Calculated properties

r2SCAN-D4//ωB97X-D3(BJ) run on gas-phase ion-pair formation e⁻ + MnCp(CO)(N2) → Mn(CO)(N2)⁺ + Cp⁻ + e⁻ (remark: not checked against measurements; a ground state's spin is unsure) finished: thermochemical threshold energy at 0 K = 8.65 eV
B2GP-PLYP-D3(BJ)//ωB97X-D3(BJ) run on gas-phase ion-pair formation e⁻ + CoCp(C2Me2)(CO) → CoCp(C2Me2)⁻ + CO⁺ + e⁻, C2Me2: 2-butyne (remark: not checked against measurements; the double hybrid and the other functionals disagree; spin-contaminated) finished: thermochemical threshold energy at 0 K = 15.08 eV
ωB97M-V//ωB97X-D3(BJ) run on gas-phase dissociative ionization e⁻ + Co(acac)(C4H6) → Co(acac) + 1,3-C4H6⁺ + 2 e⁻, acac: acetylacetonato, ligand: butadiene (remark: not checked against measurements; spin-contaminated) finished: thermochemical threshold energy at 0 K = 10.67 eV
ωB97M-V//ωB97X-D3(BJ) run on the gas-phase dissociative electron attachment e⁻ + WCl5(thf) → WCl4(thf) + Cl⁻, thf: tetrahydrofuran (remark: not checked against measurements) finished: thermochemical threshold energy at 0 K = -0.94 eV
CCSD(T)//ωB97X-D3(BJ) run on the gas-phase dissociative electron attachment e⁻ + PdCp(OH) → PdCp⁻ (rearranged) + OH (remark: not checked against measurements; a ground state's spin is unsure) finished: thermochemical threshold energy at 0 K = 1.41 eV
ωB97M-V//ωB97X-D3(BJ) run on gas-phase dissociative electron attachment e⁻ + SiCl3(hmds) → SiCl2(hmds) + Cl⁻, hmds: bis(trimethylsilyl)amido (remark: not checked against measurements) finished: thermochemical threshold energy at 0 K = 1.17 eV
r2SCAN-D4//ωB97X-D3(BJ) run on gas-phase dissociative electron attachment e⁻ + P(NHMe)3 → P(NHMe)2⁻ + NHMe (remark: not checked against measurements) finished: thermochemical threshold energy at 0 K = 2.55 eV